Simulation summary

DFT-PBEsol run on MgAuAl (Cmcm) finished: bulk resistivity at room temperature = 13 micro-ohm cm
DFT-PBEsol run on ZrVAl2 (I4/mmm) finished: bulk resistivity at room temperature = 23 micro-ohm cm
DFT-PBEsol run on SrIn2H2 (P-3m1) (remark: doubtful) finished: bulk resistivity at room temperature = 51 micro-ohm cm
DFT-r2SCAN run on LaAuIn5 (P4/mmm) finished: bulk resistivity at room temperature = 22 micro-ohm cm